Compound, Space group, Functional, CBM effective mass [m_e]
CuZnBr4, "I-4, No. 82", r2SCAN+rVV10, 5.30
ZnSn3(P2O7)2, "P2_1/c, No. 14", r2SCAN meta-GGA, 2.40
Rb2CaCeS4, "P2/m, No. 10", r2SCAN+rVV10, 33.00
Cd6FeO8, "I4/mmm, No. 139", r2SCAN+U, 1.50
Na2SrZnAs2, Pmc21, r2SCAN meta-GGA, 0.10
C5H9LiO2, "P2_1/c, No. 14", r2SCAN+rVV10, 4.30
TlLaSeS, "R3m, No. 160", r2SCAN+rVV10, 1.60
Cs3PbCd2Br9, "P-3m1, No. 164", r2SCAN+rVV10, 0.27
Ca5PoSe4, "I4/m, No. 87", r2SCAN+rVV10, 0.40
YAlSe3, Pm, r2SCAN+rVV10, 0.54
FrK2H3, P-3m1, r2SCAN+rVV10, 0.53
Na2CeN2, P-3m1, r2SCAN+rVV10, 12.00
GdWN3, "P2_1/m, No. 11", r2SCAN meta-GGA, 1.10
RbHgRhF6, "P312, No. 149", r2SCAN meta-GGA, 1.10
CrCmPoO6, P-31c, r2SCAN meta-GGA, 1.80
ZnMn4O8, "R-3m, No. 166", r2SCAN+U, 3.50